compound, system, method, result
transition state of the gas-phase ligand exchange Ru(CH2CHCH2)2(cod) + Al(CH3)3 → Ru(CH2CHCH2)(CH3)(cod) + Al(CH2CHCH2)(CH3)2, "singlet path, step 1 of 2; cod: 1,5-cyclooctadiene", ωB97X-D3(BJ), r_Ru–C (bond cleaved in the reaction) 2.25 angstrom; Ru–C Mayer BO (bond cleaved in the reaction) 0.72; r_Al–C (bond cleaved in the reaction) 2.05 angstrom; Al–C Mayer BO (bond cleaved in the reaction) 0.74; ruthenium–carbon distance for the bond that the reaction forms 2.41 angstrom; MBO(Ru–C) for the bond formed during the reaction 0.42
the transition state of the gas-phase reaction Ru(C2H5)Cp(CO)2 + Si(NH2)(OSiH3)3 → Ru(NHSi(OSiH3)3)Cp(CO)2 + C2H6, "singlet path, step 2 of 3; second reactant: a molecular model of an amino group on oxide; surface modeled: silicon oxynitride", ωB97X-D3(BJ), r_Ru–C (bond cleaved in the reaction) 3.69 angstrom; Ru–C Mayer BO (bond cleaved in the reaction) 0.03; r_H–N (bond cleaved in the reaction) 2.85 angstrom; H–N Mayer BO (bond cleaved in the reaction) 0.00; ruthenium–nitrogen distance for the bond that the reaction forms 2.60 angstrom; MBO(Ru–N) for the bond formed during the reaction 0.09